ScPd2Ga in P63/mmc, (10-10) surface, 7.4 Å film / hybrid DFT (HSE06) / density of states within about 0.2 eV of the Fermi level: 0.547 states/eV per atom
LaAlGe, (110)-cut slab, about 8 Å thick, with In for the outermost Al / DFT-PBEsol / density of states within about 0.2 eV of the Fermi level: 0.504 states/eV per atom
hexagonal Ba2AgAuAs2 in P-6m2, (11-20) face, 9.1 Å film / r²SCAN+SOC (remark: doubtful: it includes the strain energy of another functional's geometry) / surface energy: 0.74 J/m²
tetragonal CaLaAg4Si4 in P4/mmm, Ge replacing Si (site 1 of 2), 1 in 16 / r²SCAN+SOC / density of states within about 0.4 eV of the Fermi level: 0.267 states/eV per atom
orthorhombic AlPS2Se2 in P222, neutral antisite S on the Se sublattice, 24-atom cell / DFT (LDA) / theoretical widest gap near the Fermi level: 1.387 eV / theoretical gap between filled and empty levels: 1.387 eV
tetragonal SrMg2AuGa in I4mm, Ag replacing Mg, 1 in 10 / DFT-PBEsol / substitution energy: 0.19 eV
orthorhombic Ti6WIr5 in Cmmm / DFT-PBEsol / density of states within about 0.4 eV of the Fermi level: 0.871 states/eV per atom
cubic Ga4Bi3Sb in P-43m / DFT (r2SCAN) / energy of formation: -0.07 eV per atom